Q: What does GGA-PBE give for the PdNiBi2(11-20) surface (space group #164) (6.4 Å thick film)?
A: The average distance from each atom to its closest neighbor is 2.702 Å, the z_max − z_min of the slab's atomic positions is 4.259 Å and the minimum nearest-neighbour distance is 2.626 Å.

Task: estimate the GGA-PBE result for BaSr3Ca2Mo2O12 (space group P-4m2).
Answer: formation enthalpy -2.66 eV atom⁻¹

Task: estimate the r²SCAN result for Ga substituting for In in chalcopyrite CuInSe2 (space group I-42d) (1 in 8).
Answer: a-axis length 5.781 Å, lattice constant c 11.60 Å, ⟨d⟩ from the doped site to its 4 NNs 2.460 Å and ΔV/V (per-atom volumes) -1.453 %

Task: estimate the GFN1-xTB (tight binding) result for a neutral vacancy on the Se sublattice (site 2 of 4) in TiPtSe4 (space group #164) (36-atom host supercell).
Answer: electronic density of states near the Fermi level (within about 0.4 eV) 0.738 states/eV per atom

Task: estimate the MACE-MPA-0 (machine-learned potential) result for SnSi7Ge7C (space group #160).
Answer: polycrystalline longitudinal sound velocity 5.100 km/s, transverse sound velocity vt of the polycrystalline aggregate 2.779 km/s and Debye temperature ΘD from the average sound velocity 334.4 K

Task: estimate the GGA-PBEsol result for a neutral vacancy on the N sublattice (next to 1 Hf and 5 Ti) in Hf2Ti3N5 (space group #139) (50-atom host supercell).
Answer: electronic density of states near the Fermi level (within about 0.4 eV) 0.378 states/eV per atom

Q: What does GGA-PBEsol give for a neutral vacancy on the Si sublattice (site 4 of 4) in TiTaSi4 (space group #38) (30-atom host supercell)?
A: The electronic density of states near the Fermi level (within about 0.4 eV) is 0.307 states/eV per atom.

Q: What does r²SCAN give for the (001) surface of rutile CrO2 (space group P42/mnm) (7.2 Å film)?
A: The highest spin magnetic moment among all atomic sites is 2.777 μB.

Q: What does r2SCAN+D3(BJ) give for an atomically thin sheet of Hf2ZrTiS8 (space group #10) (number of layers: 1)?
A: The mh* (harmonic average over directions) is 0.246 m_e.

Task: estimate the GGA-PBE result for a neutral vacancy on the Nb sublattice in HfNbN2 (space group #51) (32-atom host supercell).
Answer: electronic density of states near the Fermi level (within about 0.4 eV) 0.389 states/eV per atom

Task: estimate the vdW-DF-C09 result for Sr4Ca4Sn3Ge (space group #6).
Answer: computed electronic band gap 0.29 eV

Task: estimate the GGA-PBE result for a neutral Fe vacancy in NbFeSb (space group F-43m) (24-atom cell, from the pure elements).
Answer: ΔEf 2.84 eV